| Compound | Case | Functional | Remark | Result |
|---|---|---|---|---|
| bare tetragonal SrTiO3(001), TiO2-ended | ordered monolayer of the phosphonic acid C12H27O3P (R-PO(OH)2 → RPO3H* + H*, R = dodecyl, H* on a surface anion), 3.3 molecules per nm², 1 per cell | optB88-vdW on rev-vdW-DF2 geometries | not checked against measurements | reaction energy per molecule relative to the uncoated surface and gas-phase molecules (negative = favorable) -4.61 eV |
| bare rutile GeO2(110) | ordered monolayer of the phosphonic acid C8H19O3P (R-PO(OH)2 → RPO3H* + H*, R = octyl, H* on a surface anion), 3.74 molecules per nm², 2 per cell | optB88-vdW on rev-vdW-DF2 geometries | not checked against measurements; sensitive to the slab's thickness; a proton has passed between the heads, so the equation gives their average form | reaction energy per molecule relative to the uncoated surface and gas-phase molecules (negative = favorable) -3.47 eV |
| bare Pd(111) | ordered monolayer of the phosphonic acid C10H6F17O3P (R-PO(OH)2 → RPO3H* + ½ H2, R = 1H,1H,2H,2H-perfluorodecyl), 3.81 molecules per nm², 1 per cell | r2SCAN+rVV10 on rev-vdW-DF2 geometries | not checked against measurements; r2SCAN+rVV10's magnetism here may be an artefact | reaction energy per molecule relative to the uncoated surface and gas-phase molecules (negative = favorable) -2.05 eV; bare-surface work function Φ_0 5.33 eV |
| pristine (0001) facet of Ti | ordered monolayer of the phosphonic acid C12H27O3P (R-PO(OH)2 → RPO3H* + ½ H2, R = dodecyl), 3.85 molecules per nm², 2 per cell | rev-vdW-DF2 | not checked against measurements; r2SCAN+rVV10's magnetism here may be an artefact; a packing that reacted further is lower, so the layer may not last; without spin, though the layer may be magnetic | reaction energy per molecule relative to the uncoated surface and gas-phase molecules (negative = favorable) -4.72 eV; energy change per unit area on reaction of the gas with the uncoated surface (negative if energy is released) -18.2 eV/nm² |
| bare Au(111) | ordered monolayer of the phosphonic acid C6H6F9O3P (R-PO(OH)2 → RPO3H* + ½ H2, R = 1H,1H,2H,2H-perfluorohexyl), 2.75 molecules per nm², 1 per cell | rev-vdW-DF2 | not checked against measurements; without the herringbone reconstruction | reaction energy per molecule relative to the uncoated surface and gas-phase molecules (negative = favorable) -0.79 eV; energy change per unit area on reaction of the gas with the uncoated surface (negative if energy is released) -2.2 eV/nm²; bare-surface work function Φ_0 5.48 eV |
| bare CoSi2(111), ending in a Si-Co-Si trilayer | ordered monolayer of the carboxylic acid C13H26O2 (R-COOH → RCOO* + ½ H2, R = dodecyl), 3.28 molecules per nm², 2 per cell | r2SCAN+rVV10 on rev-vdW-DF2 geometries | not checked against measurements | reaction energy per molecule relative to the uncoated surface and gas-phase molecules (negative = favorable) -2.10 eV; bare-surface work function Φ_0 5.34 eV |
| pristine (0001) facet of Co | ordered monolayer of the phosphonic acid C12H11O3P (R-PO(OH)2 → RPO3H* + ½ H2, R = biphenyl-4-yl), 3.17 molecules per nm², 1 per cell | rev-vdW-DF2 | not checked against measurements | reaction energy per molecule relative to the uncoated surface and gas-phase molecules (negative = favorable) -2.36 eV; energy change per unit area on reaction of the gas with the uncoated surface (negative if energy is released) -7.5 eV/nm²; bare-surface work function Φ_0 5.23 eV |
| pristine (110) facet of Ta | ordered monolayer of the carboxylic acid C13H23F3O2 (R-COOH → RCOO* + ½ H2, R = 12,12,12-trifluorododecyl), 3.72 molecules per nm², 2 per cell | BEEF-vdW on rev-vdW-DF2 geometries | not checked against measurements; a carboxylate has bent over, and binds through its carbon too | reaction energy per molecule relative to the uncoated surface and gas-phase molecules (negative = favorable) -3.80 eV |
| pristine (111) facet of Al | ordered monolayer of the sulfonic acid C6H6O3S (R-SO3H → RSO3* + ½ H2, R = phenyl), 3.63 molecules per nm², 1 per cell | rev-vdW-DF2 | not checked against measurements; a thicker slab binds a little more weakly | reaction energy per molecule relative to the uncoated surface and gas-phase molecules (negative = favorable) -2.23 eV; energy change per unit area on reaction of the gas with the uncoated surface (negative if energy is released) -8.1 eV/nm² |
| pristine (111) facet of Ir | ordered monolayer of the carboxylic acid C7H6O2 (R-COOH → RCOO* + ½ H2, R = phenyl), 3.93 molecules per nm², 2 per cell | BEEF-vdW on rev-vdW-DF2 geometries | not checked against measurements; a thicker slab probably binds a little more strongly | reaction energy per molecule relative to the uncoated surface and gas-phase molecules (negative = favorable) -0.73 eV |
| β-phase Si3N4(0001) (areal densities: OH 6.0 nm⁻², NH 6.0 nm⁻²) | ordered monolayer of the silanetriol C12H25F3O3Si (O-H* + R-Si(OH)3 → O-Si(OH)2R* + H2O, R = 12,12,12-trifluorododecyl), 2 molecules per nm², 1 per cell | r2SCAN+rVV10 on rev-vdW-DF2 geometries | not checked against measurements; the silanes aren't cross-linked; the uncoated surface has a lower, rebuilt form | reaction energy per molecule relative to the uncoated surface and gas-phase molecules (negative = favorable) -1.59 eV |
| bare Ni(111) | ordered monolayer of the thiol C11H24S (R-SH → RS* + ½ H2, R = undecyl), 4.81 molecules per nm², 1 per cell | optB88-vdW on rev-vdW-DF2 geometries | not checked against measurements | reaction energy per molecule relative to the uncoated surface and gas-phase molecules (negative = favorable) -2.84 eV |